When the (11-20) surface of Ba2 Ir1 Ni1 Zn6 (R-3m, No. 166) (9.9 Å film) is calculated with r²SCAN, the mean distance to the nearest neighbour is 2.550 Å, the distance between the film's outermost nuclei is 8.899 Å and the shortest distance between two atoms is 2.303 Å.
When the (11-20) surface of Bi1 In1 Te2 (R-3m, No. 166) (9.0 Å film) is calculated with LAK, the computed smallest direct gap is 0.530 eV.
We ran PBE0 on perovskite ZnGeO<sub>3</sub> (Pnma, No. 62) and found that its computed widest gap near the Fermi level is 4.733 eV and its computed gap between filled and empty levels is 4.733 eV.
We ran GLLB-SC on a freestanding sheet of ordered Sb<sub>2</sub>S<sub>1.5</sub>Se<sub>1.5</sub> (Pmc2<sub>1</sub>, No. 26) (1 layer) and found that its mean electron effective mass is 0.24 electron masses.
When a neutral Zn vacancy in La5Zn2Te (I4/mcm) (32-atom cell) is calculated with r²SCAN, the mean outward shift of the defect site's first shell of neighbours is -0.043 Å and the largest shift of a host atom is 0.213 Å.
We ran PET-OMat-S (machine-learned potential) on Pd2 S2 Y7 (Imm2, No. 44) and found that its bulk modulus is 59 GPa.
We ran r²SCAN on a W<sub>Ta</sub> center in ordered Ta<sub>0.5</sub>Nb<sub>0.5</sub>Al (P4/mmm, No. 123) (1 in 8) and found that its lattice constant a is 3.978 Å, its lattice constant c is 4.175 Å, its mean distance from the doped site to its 12 nearest neighbours is 2.837 Å and its change in volume per atom is -0.541 %.
When a neutral Sc<sub>Sb</sub> center in Ba2 P1 Sb2 Sc2 (I4/mmm, No. 139) (35-atom cell, from the pure elements) is calculated with r2SCAN+SOC, the formation energy is 4.59 eV.
When the (110) surface of Fe5 Pd1 Pt4 (P4/mmm, No. 123) (3.8 Å film) is calculated with PBEsol, the surface energy is 2.39 J/m².
When a neutral Zr-on-Hf antisite (8-fold site) in Hf2TiZrO8 (I-4) (48-atom cell, from the pure elements) is calculated with r2SCAN+D3(BJ)-ATM (remark: doubtful: it includes the strain energy of another functional's geometry), the formation energy is 0.11 eV.
When the (100) surface of TiRh2 (Cmmm) (7.6 Å film) is calculated with PBEsol, the work function is 4.59 eV.
We ran r²SCAN on the (101) surface of GdNbO4 (I41/a) (9.4 Å film) and found that its surface energy is 1.18 J/m².